Computed values

Cu(100) covered by NdTe(100) by r2SCAN+rVV10 → W_sep 1.68 J/m2, shortest nearest-neighbor distance across the interface 2.65 angstrom, ΔΦ (NdTe relative to Cu) -1.57 eV
rhombohedral Al2O3(0001) covered by PtF4(010), lattice match 2 by r2SCAN+rVV10 → W_sep 0.972 J/m2, shortest nearest-neighbor distance across the interface 1.75 angstrom, dipole potential step across the interface 4.00 eV
P-62m SrP(10-10) on P63/mmc MoSe2(0001) by r2SCAN+rVV10 → W_sep 0.713 J/m2, shortest nearest-neighbor distance across the interface 3.09 angstrom, dipole potential step across the interface -1.47 eV
rhombohedral Al2O3(0001) covered by La2O2S(0001) by r2SCAN+rVV10 → W_sep 1.77 J/m2, shortest nearest-neighbor distance across the interface 1.79 angstrom, dipole potential step across the interface -0.855 eV
Cc Cu2GeS3(010) on Fd-3m Si(110) by r2SCAN+rVV10 → W_sep 2.33 J/m2, shortest nearest-neighbor distance across the interface 2.23 angstrom, dipole potential step across the interface 0.216 eV
ZrOS(110) covered by Ta2AlC(0001) by r2SCAN+rVV10 (remark: this method failed a lab check: work of separation) → W_sep 2.43 J/m2
monoclinic BiVO4(11-1) covered by hexagonal CdS(11-20) by r2SCAN+rVV10 → W_sep 0.505 J/m2, shortest nearest-neighbor distance across the interface 2.28 angstrom, dipole potential step across the interface 0.710 eV
trigonal SiO2(01-11) covered by Ag2GeO3(001), lattice match 2 by r2SCAN+rVV10 → W_sep 1.58 J/m2, shortest nearest-neighbor distance across the interface 1.62 angstrom, dipole potential step across the interface 0.608 eV